Task: estimate the r2SCAN result for Sc₆MgZr₃ in P2₁/m.
Answer: ρλ product along the least favorable axis 65.1 ×10⁻¹⁶ Ω m² and spin polarisation of the current -1 %

Task: estimate the r2SCAN result for Ba₂PdPtGa₆ in R-3m.
Answer: ρλ product along the least favorable axis 48.2 ×10⁻¹⁶ Ω m²

Q: What does r2SCAN give for Pd₂Te in Pnma?
A: The ρλ product along the least favorable axis is 24.9 ×10⁻¹⁶ Ω m².

Q: What does r2SCAN give for LaY2MgAu4 in R-3m?
A: The ρλ product along the least favorable axis is 19.3 ×10⁻¹⁶ Ω m².

Q: What does r2SCAN give for SrGa2Sn in Pnma?
A: The ρλ product along the least favorable axis is 84.6 ×10⁻¹⁶ Ω m².

Q: What does r2SCAN give for TaPt₅Cu₂ in I4/mmm?
A: The ρλ product along the least favorable axis is 20.5 ×10⁻¹⁶ Ω m².

Q: What does r2SCAN give for Sc3Au5 in P4/mmm?
A: The ρλ product along the least favorable axis is 18.0 ×10⁻¹⁶ Ω m².

Q: What does r2SCAN give for La₆Rh₄Pd in I-42m?
A: The ρλ product along the least favorable axis is 29.3 ×10⁻¹⁶ Ω m².

Q: What does r2SCAN+rVV10 give for Sb₃AsTe₃ in R-3m?
A: The ρλ product along the least favorable axis is 895 ×10⁻¹⁶ Ω m².

Task: estimate the r2SCAN result for Ti2PdGe2 in C2/m.
Answer: ρλ product along the least favorable axis 34.1 ×10⁻¹⁶ Ω m²

Q: What does r2SCAN give for SrPd2 in P63/mmc?
A: The ρλ product along the least favorable axis is 60.8 ×10⁻¹⁶ Ω m².

Q: What does r2SCAN give for La₂MgIr₅B₂ in P4/mbm?
A: The ρλ product along the least favorable axis is 24.4 ×10⁻¹⁶ Ω m².

Q: What does r2SCAN+rVV10 give for Y₈CP₃Te₄ in R-3m?
A: The ρλ product along the least favorable axis is 53.2 ×10⁻¹⁶ Ω m².

Q: What does r2SCAN give for TaNbVRu in P4mm?
A: The ρλ product along the least favorable axis is 15.8 ×10⁻¹⁶ Ω m².

Task: estimate the r2SCAN result for marcasite cobalt disulphide.
Answer: ρλ product along the least favorable axis 25.1 ×10⁻¹⁶ Ω m² and spin polarisation of the current 100 %

Task: estimate the r2SCAN result for Y₂Ru₃Al in R-3m.
Answer: ρλ product along the least favorable axis 13.7 ×10⁻¹⁶ Ω m² and spin polarisation of the current -1 %

Task: estimate the r2SCAN result for TmCo₆Ge₆ in P6/mmm.
Answer: ρλ product along the least favorable axis 55.8 ×10⁻¹⁶ Ω m²

Q: What does r2SCAN give for YPdSn2 in P4/nmm?
A: The ρλ product along the least favorable axis is 21.2 ×10⁻¹⁶ Ω m².

Q: What does r2SCAN+rVV10 give for Ti₂Te₃ in P2₁/m?
A: The ρλ product along the least favorable axis is 210 ×10⁻¹⁶ Ω m² and the spin polarisation of the current is 87 %.

Q: What does r2SCAN give for YMg₂Pd₃ in P4/mmm?
A: The ρλ product along the least favorable axis is 11.6 ×10⁻¹⁶ Ω m².

Q: What does r2SCAN give for RhCu₃Al₆ in Pnnm?
A: The ρλ product along the least favorable axis is 19.1 ×10⁻¹⁶ Ω m².

Q: What does r2SCAN give for AlAm₃S₆ in Cmc2₁?
A: The ρλ product along the least favorable axis is 381 ×10⁻¹⁶ Ω m² and the spin polarisation of the current is 100 %.

Task: estimate the r2SCAN result for Ag6ZnAl in P4/mmm.
Answer: ρλ product along the least favorable axis 10.0 ×10⁻¹⁶ Ω m²

Task: estimate the r2SCAN result for Sc₄CSb₂N in P-3m1.
Answer: ρλ product along the least favorable axis 53.9 ×10⁻¹⁶ Ω m²